According to transition-state theory on r2SCAN+rVV10, the reaction O-H* + RuCp2 → O-Ru(C5H5)* + CpH (RuCp2 = bis(cyclopentadienyl)ruthenium) at a full inhibitor layer of acetic acid (bound by AcOH + OH* → C2H3O2* + H2O; 0.7 per nm²) on SiOCH, modeled as methylated amorphous SiO2 with 2.8 Si-CH3 and 1.4 OH per nm² (1.45 nm² supercell, gas pressure 10 Pa) (remark: not checked against measurements; one patch of a glass that a learned potential made; the slab may have a lower form; with estimated vibrations) has a Arrhenius activation energy of the reaction from the adsorbed state (250 °C) of 2.39 eV, a log10 of the prefactor of the reaction from the adsorbed state in s⁻¹ (250 °C) of 12.0, a log10 of the rate constant of the reaction from the adsorbed state in s⁻¹ (250 °C) of -11.0, a log10 of the reverse rate constant in s⁻¹ (250 °C) of 6.8, a Arrhenius activation energy of desorption of the gaseous product (250 °C) of 1.38 eV and a log10 of the prefactor of desorption of the gaseous product in s⁻¹ (250 °C) of 18.6. At the transition-state theory on r2SCAN+rVV10 level, the reaction MoF6 → MoF5* + F* at a full inhibitor layer of acetic acid (bound by AcOH → C2H3O2* + ½ H2; 5.6 per nm²) on pristine TiN(100) (1.78 nm² supercell, gas pressure 10 Pa) (remark: not checked against measurements; each molecule is taken to wait as the bound ion; from a constrained structure, not a true saddle; the adsorbed precursor is ionized, so this holds only at about one per cell; the inhibitors move aside, over an unknown barrier; the top may be a constrained point on the way into the layer; with estimated vibrations) shows a Arrhenius activation energy of the reaction from the adsorbed state (400 °C) of 1.25 eV, a log10 of the prefactor of the reaction from the adsorbed state in s⁻¹ (400 °C) of 11.8, a log10 of the rate constant of the reaction from the adsorbed state in s⁻¹ (400 °C) of 2.4 and a log10 of the forward rate per site in s⁻¹, ignoring the reverse reaction (400 °C) of 2.3. According to transition-state theory on rev-vdW-DF2//r2SCAN+rVV10, the reaction [C2H5O]* + Hf(NEtMe)4 → NEtMe* + [C2H5O]Hf(NEtMe)3 (Hf(NEtMe)4 = tetrakis(ethylmethylamido)hafnium) at a full inhibitor layer of ethanol (bound by EtOH → C2H5O* + ½ H2; 4.7 per nm²) on bare Cu(111) (1.48 nm² cell, gas at 10 Pa) (remark: not checked against measurements; from a constrained structure, not a true saddle; with estimated vibrations) has a Arrhenius activation energy of the reaction from the adsorbed state (250 °C) of 0.99 eV, a log10 of the rate constant of the reaction from the adsorbed state in s⁻¹ (250 °C) of 2.8 and a log10 of the reaction probability per collision (250 °C) of -12.6. According to transition-state theory on optB88-vdW//r2SCAN+rVV10, the reaction [C2H3O2]* + Ru(tmm)(CO)3 → [C2H3O2]Ru(tmm)(CO)2* + CO (Ru(tmm)(CO)3 = tricarbonyl(trimethylenemethane)ruthenium) at a full inhibitor layer of acetic acid (bound by AcOH → C2H3O2* + ½ H2; 7.6 per nm²) on bare Ru(0001) (1.57 nm² cell, gas at 10 Pa) (remark: not checked against measurements; an unconfirmed saddle; with estimated vibrations) has a Arrhenius activation energy of the reaction from the adsorbed state (250 °C) of 2.17 eV, a log10 of the rate constant of the reaction from the adsorbed state in s⁻¹ (250 °C) of -8.4, a log10 of the reverse rate constant in s⁻¹ (250 °C) of 7.0 and a log10 of the reaction probability per collision (250 °C) of -22.5.